Simulation summary

Formula & Space group & Theory & Enthalpy of formation [eV per atom] & observed \\
\hline
Na2SO3 & P-3 & LAK & -1.85 & formation enthalpy = -263.1 kcal/mol (298 K) \\
TiNiSb & F-43m & AM05 & -0.52 & - \\